DFT results

r²SCAN gives In3NiCa3Si2 in #189 a reflectance (450 nm) of 49 %, a reflectance (550 nm) of 57 %, a reflectance (633 nm) of 58 % and a reflectance (650 nm) of 58 %. r²SCAN predicts that WNb2Si6 in #21 has a reflectance (450 nm) of 53 %, a reflectance (550 nm) of 53 %, a reflectance (633 nm) of 52 % and a reflectance (650 nm) of 52 %. r²SCAN gives InY3 in #139 a reflectance (450 nm) of 46 %, a reflectance (550 nm) of 59 %, a reflectance (633 nm) of 61 % and a reflectance (650 nm) of 61 %. r²SCAN predicts that Ir5Sr2B4 in #69 has a reflectance (450 nm) of 45 %, a reflectance (550 nm) of 49 %, a reflectance (633 nm) of 49 % and a reflectance (650 nm) of 48 %. r²SCAN gives Pd6Mg8Sc in #148 a reflectance (450 nm) of 53 %, a reflectance (550 nm) of 64 %, a reflectance (633 nm) of 73 % and a reflectance (650 nm) of 73 %. r²SCAN+rVV10 predicts that Sn3Ag4Te8 in #166 has a reflectance (450 nm) of 40 %, a reflectance (550 nm) of 33 %, a reflectance (633 nm) of 32 % and a reflectance (650 nm) of 32 %. r²SCAN predicts that Al3GaNi4 in #146 has a reflectance (450 nm) of 54 %, a reflectance (550 nm) of 51 %, a reflectance (633 nm) of 43 % and a reflectance (650 nm) of 44 %. r²SCAN predicts that Rh3ScGe2 in #194 has a reflectance (450 nm) of 43 %, a reflectance (550 nm) of 45 %, a reflectance (633 nm) of 48 % and a reflectance (650 nm) of 49 %.